Calculated properties

tetragonal vanadium manganese carbide V2Mn2C (space group #123) was studied in r²SCAN, where its volume equals 11.6 Å³ per atom.
monoclinic copper indium antimonide Cu3In2Sb4 (space group #12) was studied in r2SCAN+rVV10, where its formation energy equals -0.01 eV per atom.
ScCoRhSn (space group F-43m) was studied in r²SCAN, where its bulk modulus equals 147 GPa.
Within r2SCAN+U, monoclinic FeSbO4 (space group #14) is found to have a formation energy of -1.70 eV per atom.